Computed values

| Crystal | Symmetry | Method | Result |
|---|---|---|---|
| Be7Cu3B2 | R3m | GGA-PBE | calculated E_gap 0.00 eV |
| Sr2GeO4 | P2_1/m | GGA-PBE | E_form -2.47 eV atom⁻¹ |
| NbI2Cl | C2/m | r2SCAN+D4 | E_form -0.93 eV atom⁻¹ |
| CoNi2TeO6 | R3 | r²SCAN | net magnetic moment μ 0.30 μ_B/atom |
| Li3IrTe6 | R-3m | r2SCAN+D4 | net magnetic moment μ 0.00 μ_B/atom |
| Ga2TlF7 | I4/mmm | r²SCAN | mean atomic volume 12.3 Å3/atom |
| Rh2NaB2 | Fddd | r²SCAN | E_form -0.33 eV atom⁻¹ |
| Sc4Ba3O9 | I4/mmm | PET-MAD, harmonic (on a structure that the potential relaxed and DFT didn't) | lowest zone-center optical phonon frequency (MLIP, imaginary shown as negative) 56 1/cm; maximum phonon frequency at Γ from a machine-learned interatomic potential (no NAC) 801 1/cm; minimum phonon frequency over cell-doubling q-points with a machine-learned interatomic potential (negative values denote imaginary frequencies) 31 1/cm; wavenumber of the largest imaginary mode from a machine-learned force field (written as negative, 0 if absent) 0 1/cm; upper limit of the phonon spectrum predicted by an ML potential 801 1/cm; average phonon frequency from a machine-learning interatomic potential 298 1/cm |